DFT results

- monoclinic Ta3W6Mo (P21/m): r²SCAN DOS(E_F) 0.39 per eV per atom
- Sm(NO3)3·6H2O (P-1): r2SCAN+rVV10 shifted to the HSE06 gap (remark: 4f levels left out) energy at which direct absorption first reaches 1 per micrometre 5.87 eV, calculated excess of the optical onset over the energy gap 0.48 eV, energy at which direct absorption first reaches 10 per micrometre 6.32 eV, direct absorption coefficient at 589 nm 0.00 per μm, theoretical maximum power conversion efficiency of a 0.5 μm thick solar cell from direct absorption 0.0 %
- monoclinic SnRuTe (P21/c): r²SCAN electron effective mass m* 0.82 mₑ
- monoclinic YMnInTe3 (P21/m): r2SCAN+rVV10 shifted to the HSE06 gap refractive index n at 34° from [100] (λ = 589 nm) 3.69, index of refraction along b at a wavelength of 589 nm 3.72, refractive index n for 589 nm light polarised at 49° to the c axis 3.78